crystal, space group, case, functional, remark, surface energy [J/m²]
Sn3As2S6, P-3, "(10-11) surface, 8.8 Å film", HISS, doubtful: it includes the strain energy of another functional's geometry, 0.02
Tl₃SeF, No. 11, "(100) face, 15.2 Å thick", PET-MAD-S 1.6 (machine-learned potential), -, 0.21
Ru₅Rh, No. 8, "(010) face, 4.0 Å thick", PET-OMat-S (machine-learned potential), -, 2.99
Sc₄ZrNi₅, No. 123, "(110) face, 6.6 Å thick", PBEsol, -, 1.51
IrPTe, No. 31, "(010) face, 14.7 Å thick", PBEsol, -, 1.43
Ti₂RhC, No. 166, "(112̄0) face, 5.9 Å thick", AM05, doubtful: it includes the strain energy of another functional's geometry, 2.64
Rb₂KCoH₆, No. 225, "(110) face, 5.9 Å thick", PBEsol, -, 0.36
TaFe, No. 221, "(110) face, 4.3 Å thick", HSE06, doubtful: it includes the strain energy of another functional's geometry, 2.69
Ir₃Rh₃Pt, No. 148, "(101̄1) face, 11.2 Å thick", HSE06, doubtful: it includes the strain energy of another functional's geometry, 2.78
Ti4CO, I41md, "(110) surface, 7.4 Å film", HSE06, doubtful: it includes the strain energy of another functional's geometry, 2.86
Zr₃N₂, No. 160, "(112̄0) face, 9.6 Å thick", r2SCAN+SOC, doubtful: it includes the strain energy of another functional's geometry, 2.20
Y3Au2Zn3, Cmcm, "(110) surface, 8.1 Å film", PBEsol, -, 1.39